crystal & symmetry & system & functional & result \\
\hline
Ta2Pd & P4/nmm & shear strain of +2.25% between the [001] and [100] directions & rMS-RPBEl & density of states N(E) averaged over approximately EF ± 0.2 eV 0.810 states/eV per atom \\
Zr2Mo2CN3 & Cmmm & on the lattice of Zr2Nb2CN3 & HSE06 & density of states N(E) averaged over approximately EF ± 0.2 eV 0.437 states/eV per atom \\
W2IrCo & P4/mmm & - & BEEF-vdW & density of states N(E) averaged over approximately EF ± 0.2 eV 0.626 states/eV per atom; Fermi-surface average of vF 4.874 10⁵ m/s; intraband plasma frequency ωp (isotropic average) 6.013 eV; bare in-plane plasma frequency ωp,ab 6.465 eV; intraband plasma frequency ωp (E ∥ c) 4.989 eV; ρ0λ averaged over transport directions 8.579 10⁻¹⁶ Ω m² \\
HfIr2Ga & I4/mmm & - & LDA & density of states N(E) averaged over approximately EF ± 0.2 eV 0.225 states/eV per atom; Fermi-surface average of vF 8.801 10⁵ m/s \\
ZrNi4Ag & F-43m & (001)-plane biaxial strain: +2.4% & PBEsol & density of states N(E) averaged over approximately EF ± 0.2 eV 0.715 states/eV per atom; intraband plasma frequency ωp (isotropic average) 3.474 eV; bare in-plane plasma frequency ωp,ab 3.412 eV; intraband plasma frequency ωp (E ∥ c) 3.595 eV; ρ0λ averaged over transport directions 12.56 10⁻¹⁶ Ω m²; ρλ perpendicular to the c-axis 12.94 10⁻¹⁶ Ω m² \\
NbPt3 & I4/mmm & - & AM05 & density of states N(E) averaged over approximately EF ± 0.2 eV 0.514 states/eV per atom; Fermi-surface average of vF 4.631 10⁵ m/s \\
B2 PdCu & Pm-3m & at 8 GPa & SCAN & density of states N(E) averaged over approximately EF ± 0.2 eV 0.856 states/eV per atom; Fermi-surface average of vF 3.431 10⁵ m/s \\
MoRh2Zn & P4/mmm & - & LDA (VWN) & density of states N(E) averaged over approximately EF ± 0.2 eV 0.612 states/eV per atom; Fermi-surface average of vF 5.375 10⁵ m/s \\
ordered Ge0.1Sn0.9 & R3m & (0001)-plane biaxial strain: +1.5% & mBEEF & density of states N(E) averaged over approximately EF ± 0.2 eV 0.065 states/eV per atom \\
IrRhZnAl & F-43m & (110)-plane biaxial strain: -2.4% & LDA (VWN) & density of states N(E) averaged over approximately EF ± 0.2 eV 0.247 states/eV per atom; Fermi-surface average of vF 9.125 10⁵ m/s \\
TlGe2Sb & I-42d & - & HSE06 & density of states N(E) averaged over approximately EF ± 0.2 eV 0.039 states/eV per atom \\
Mo2WAl & P4/mmm & - & LDA (VWN) & density of states N(E) averaged over approximately EF ± 0.2 eV 0.942 states/eV per atom; Fermi-surface average of vF 3.280 10⁵ m/s \\